{"formula": "FeCoPt5", "sg": "R3m", "case": "+1.5% uniaxial strain along [0001], other dimensions held", "xc": "GGA-PBEsol", "net spin moment [Bohr magnetons per atom]": 0.89}
{"formula": "trigonal Cd2ZnS2Se", "sg": "P3m1", "case": "pressurized to 1.5 GPa", "xc": "HSE06@PBE", "theoretical minimum direct energy gap [eV]": 1.608}
{"formula": "tetragonal FeCo5Li2", "sg": "I4/mmm", "case": "uniaxially strained by -2.4% along [100], zero transverse strain", "xc": "r²SCAN", "electronic DOS in a window of about ±0.2 eV centered on the Fermi energy [states/eV per atom]": 0.737, "spin polarisation near the Fermi level [%]": -68.79, "largest single-site spin moment (m_max) [Bohr magnetons]": 2.728}
{"formula": "trigonal Hf6PbAs2", "sg": "P3", "case": "with the lattice vectors of Hf6GeAs2", "xc": "SOGGA", "electronic DOS in a window of about ±0.4 eV centered on the Fermi energy [states/eV per atom]": 0.465}
{"formula": "tetragonal Sr2Ir4CuSb3", "sg": "P-4m2", "xc": "HSE", "theoretical E_gap [eV]": 0.00}
{"formula": "triclinic C12H8N2Te4", "sg": "P-1", "xc": "HSE06+D3(BJ)", "electronic DOS in a window of about ±0.4 eV centered on the Fermi energy [states/eV per atom]": 0.062}
{"formula": "Sc2Au2Zn3", "sg": "C2/m", "case": "+1.2% biaxial strain in the (100) plane", "xc": "PET-OMAD-S (machine-learned potential)", "energy difference ΔE with respect to the unstrained lattice [meV per atom]": 2.141, "mean in-plane normal stress in the tension-positive convention [GPa]": 1.652}
{"formula": "rhombohedral BaTiP2", "sg": "R-3m", "case": "with the lattice vectors of BaHfP2", "xc": "PBEsol+DMFT", "largest long-lived d-shell local moment in the paramagnetic state [Bohr magnetons]": 0.028, "largest unscreened (instantaneous) d-shell local moment [Bohr magnetons]": 1.463, "quasiparticle mass renormalization": 1.068}
{"formula": "AgCuHgSiSe4", "sg": "I-4", "xc": "HSE", "strong optical absorption onset E_onset at 10 μm⁻¹ [eV]": 2.296, "power reflection coefficient at 589 nm [%]": 25.24, "n(589 nm)": 2.978, "extinction coefficient k at 589 nm": 0.331, "n(193 nm)": 2.182, "extinction coefficient k at 193 nm": 1.497}
{"formula": "tetragonal ScPdNS", "sg": "P4/mmm", "case": "with the lattice vectors of ScNiNS", "xc": "mBEEF", "power reflection coefficient at 589 nm [%]": 59.80, "n(589 nm)": 1.255, "extinction coefficient k at 589 nm": 2.720, "n(193 nm)": 2.013, "extinction coefficient k at 193 nm": 1.274}
{"formula": "orthorhombic PdPt5B2", "sg": "Immm", "case": "with the lattice vectors of PdNi5B2", "xc": "HSE", "theoretical E_gap [eV]": 0.00}
{"formula": "orthorhombic Sc2TaCo", "sg": "Imm2", "case": "(010) plane strained biaxially by -1%", "xc": "GGA-PBEsol", "theoretical E_gap [eV]": 0.00}
{"formula": "Cd2WMoN4", "sg": "P-6m2", "xc": "LDA", "electronic DOS in a window of about ±0.2 eV centered on the Fermi energy [states/eV per atom]": 0.133}
{"formula": "cubic Mo3Ag", "sg": "Pm-3n", "xc": "PBEsol+DMFT", "theoretical E_gap [eV]": 0.00}
{"formula": "tetragonal MnCo2Ni9", "sg": "P4/mmm", "xc": "PET-OMat-S (machine-learned potential)", "softest optical mode frequency at q = 0 (negative if unstable) [1/cm]": 109.6}
{"formula": "rhombohedral In3GaNAs3", "sg": "R3m", "case": "pressurized to 8 GPa", "xc": "HSE", "theoretical E_gap [eV]": 0.00}
{"formula": "rhombohedral FePd2Au", "sg": "R-3m", "xc": "GGA-PBEsol", "electronic DOS in a window of about ±0.2 eV centered on the Fermi energy [states/eV per atom]": 0.653, "mean carrier speed at the Fermi energy [10⁵ m/s]": 4.913, "spin polarisation near the Fermi level [%]": -55.17, "largest single-site spin moment (m_max) [Bohr magnetons]": 2.985, "magnetocrystalline anisotropy energy (MAE, easy axis positive) [meV per atom]": 0.006, "Ku [MJ/m³]": 0.069}
{"formula": "orthorhombic Cu5RuAl6", "sg": "Cmmm", "xc": "WC", "electronic DOS in a window of about ±0.4 eV centered on the Fermi energy [states/eV per atom]": 0.253}
{"formula": "monoclinic SmHO2", "sg": "P21/m", "xc": "MACE-MPA-0 (machine-learned potential)", "atomic volume [Å³/atom]": 12.3}
{"formula": "triclinic C6H6AlIO2", "sg": "P-1", "xc": "AK13", "remark": "doubtful", "orientationally averaged effective hole mass (harmonic average) [m_0]": 5.777}
{"formula": "tetragonal RuRh3Al4", "sg": "P4/mmm", "xc": "MACE-MPA-0 (machine-learned potential)", "softest optical mode frequency at q = 0 (negative if unstable) [1/cm]": 132.0}
{"formula": "rhombohedral Ti2Ag5", "sg": "R-3m", "case": "pressurized to 3 GPa", "xc": "r²SCAN", "relative change in volume ΔV/V0 [%]": -2.623}
{"formula": "hexagonal Sc3CoIn", "sg": "P63/mmc", "case": "ε_[1-100] = -2.4%, uniaxial", "xc": "r²SCAN", "mean lateral strain ε_lat [%]": 0.738}
{"formula": "rhombohedral Ba2Pd3", "sg": "R-3m", "xc": "OFR2", "theoretical E_gap [eV]": 0.00}